Calculated properties

Within ωB97X-D3(BJ), gaseous MoO(acac)2(NH2)(OH) (acac: acetylacetonate) is found to have a dipole moment of 5.67 D. The reaction O-H* + O-GaEt2* → (O)2GaEt* + C2H6 (later ligand exchange; following O-H* + GaEt3 → O-GaEt2* + C2H6; the grafted Ga is bonded to one O and one OH of the surface) on wurtzite-phase ZnO(0001) ALD starting surface with 5.6 bridging hydroxyls (OH) per nm² (1.08 nm² cell) was studied in transition-state theory on r²SCAN+rVV10 (remark: this method missed its lab check on barriers; may be largely strain; the polar slab has an unscreened field), where its log10 of the rate constant of crossing the barrier in s⁻¹ (100 °C) equals -3.6, its log10 of the rate constant of crossing the barrier in s⁻¹ (200 °C) equals -0.2, its log10 of the rate constant of crossing the barrier in s⁻¹ (300 °C) equals 2.1 and its log10 of the rate constant of crossing the barrier in s⁻¹ (400 °C) equals 3.7. HfCl4 adsorbed on a full inhibitor layer of 1,3-diisopropylimidazol-2-ylidene (bound by IiPr → C9H15N2* + ½ H2; 1.3 per nm²) on clean W(110) (1.48 nm² cell) was studied in r²SCAN+rVV10 (remark: not checked against measurements), where its molecular adsorption energy (negative if bound) equals -2.37 eV. Within r²SCAN-D4/SMD//B3LYP-D4, the wet-etch step in which aqueous HF₂⁻ breaks the Si-O bond of the SiO₂ cluster model SiF₃-OSi(OH)₂F (3 further explicit waters, etchant at 1 mol/L, associative path) (remark: this method missed its lab check) is found to have a Gibbs energy barrier at 25 °C (largest rise from the reactants or any minimum reached first) of 22.7 kJ/mol and a log10 of the Eyring rate per bond in s⁻¹ (25 °C, 1 mol/L of etchant) of 8.8. Within r²SCAN-D4//ωB97X-D3(BJ), the gas-phase ion-pair formation e⁻ + Zr(CH2Ph)Cl3 → ZrCl3⁻ + CH2Ph⁺ + e⁻ (remark: not checked against measurements; a ground state's spin is unsure) is found to have a thermochemical threshold energy at 0 K of 8.60 eV. Within HISS + transition-state theory with a kT/h prefactor, a dangling bond of Ge3≡Ge• type near the Ge(001)/Al₂O₃ interface (0.7 Å into the Ge from interface 1, the upper (001) face of Ge against Al2O3, total charge +1, reaction: Ge-H + H on an anion → bare Ge + H2) (remark: one path at one site in one model; the atom ends bonded to another, not bare; an end point may not be fully relaxed; not checked against measurements) is found to have a log10 of the zero-point-corrected reverse rate per second (at 125 °C) of -6.3 and a log10 of the zero-point-corrected reverse rate per second (at 400 °C) of 1.8. CH₂C on the γ-TiAl(110) surface terminated by Al was studied in RPBE//rev-vdW-DF2 (remark: the same calculation in rev-vdW-DF2 missed its lab check), where its formation energy (against CH4(g) and H2(g)) equals 2.71 eV. An O atom (bonded to 1 Ga and 2 Zn; 3.18 Å from the defect) at an O vacancy (charge 0; the missing O was bonded to 2 In and 2 Zn; nearest metals Zn at 1.8 Å, In at 1.9 Å, Zn at 2.2 Å, In at 2.5 Å and In at 2.9 Å) in a-In–Ga–Zn–O with cation ratio In:Ga:Zn = 2:1:2 was studied in r2SCAN (remark: such values missed their lab check; a learned potential made the glass; it may ionize in a larger cell), where its quadrupole coupling C_Q of ¹⁷O equals 4.33 MHz and its field-gradient asymmetry η equals 0.23. Within r²SCAN ΔSCF on r²SCAN+rVV10 geometries, a C atom (in C3H12HfN3; bonded to 3 H and N) of the adsorbed product of the step N-Hf(NH2)(NEtMe)2* + NH3 → N-Hf(NH2)2(NEtMe)* + HNEtMe (earlier: Hf(NEtMe)4 binds at N-H and loses NEtMe as HNEtMe, then NH3 replaces the grafted group's NEtMe with NH2, releasing HNEtMe) on (0001) face of beta-Si₃N₄ bearing 6.0 NH₂ and 6.0 NH species per square nanometre (coverage 0.67 per nm²) (remark: its lab check passed, but had no case like this; the product may have lower forms) is found to have a core-level C 1s binding energy (from the vacuum level of the adsorbate-free surface, calibrated to one measured line) of 289.47 eV. Within PBEsol, perovskite SrTiO₃:La,Al (1 La_Sr + 1 Al_Ti per 4 f.u.) (lowest arrangement found, (001) film at -2% biaxial strain, space group P2, pseudocubic axes a ≤ b) (remark: not checked against measurements; for one orientation of the dopants) is found to have a lattice constant a of 3.783 Å, a lattice constant b of 3.783 Å, a lattice constant c of 3.939 Å, a volume per formula unit of 56.35 Å³ and a mean bond angle at the anions that join octahedra of 169.9 degrees. A C atom (in a molecule with no bond to the surface; bonded to H, 2 C and Ru; one of 4 alike) of intact adsorbed tricarbonyl(1,3-cyclohexadiene)ruthenium on a-SiO₂ with OH coverage of 4.1 nm⁻² (coverage 0.69 per nm²) was studied in HSE06 ΔSCF on r²SCAN+rVV10 geometries (remark: not checked against measurements; one small patch, and a learned potential made the glass; the surface is metastable, as it has a lower form), where its core-level C 1s binding-energy shift (relative to C bonded to H, 2 C and Ru in gaseous Ru(chd)(CO)3, 1.43, 1.51 and 2.22 Å from its heavy neighbours) equals -0.36 eV. Within r²SCAN with spin–orbit coupling, NiRhAs (P4/nmm) (r2SCAN structure) is found to have a mean Fermi velocity of 6.39 ×10⁵ m/s. gaseous CH3N(CH3)CH2C(CH3)O was studied in PBE0-D3(BJ), where its dipole moment equals 3.06 D, its HOMO energy equals -6.61 eV, its calculated HOMO-LUMO gap equals 6.08 eV, its zero-point energy equals 414.5 kJ/mol and its standard entropy at 298 K equals 380 J/(mol K). gaseous Sc(NCO)3 (name: tris(isocyanato)scandium) was studied in ωB97X-D3(BJ), where its Sc-N distance (center to ligand) equals 1.981 Å and its N-Sc-N angle equals 120 degrees. Within RPBE on r²SCAN geometries, sodium interstitial in amorphous TaC (relaxed from the largest voids, mean over sites) (remark: the same calculation in r2SCAN missed its lab check; a learned potential made the glass; the glass settled further at some sites; single hops understate the barrier to diffusion) is found to have a barrier of the easiest single hop of 2.00 eV and a solution energy at the easiest hop's saddle (against bulk Na) of 2.91 eV. the gas-phase reaction Si(iBu)(OMe)3 → Si(OMe)3 + iBu was studied in ωB97M-V//PBE0-D3(BJ), where its bond dissociation enthalpy at 298 K equals 402.9 kJ/mol, its Gibbs energy of reaction at 298 K and 1 bar equals 341 kJ/mol, its Gibbs energy of reaction at 500 K and 1 bar equals 298 kJ/mol and its Gibbs energy of reaction at 700 K and 1 bar equals 255 kJ/mol.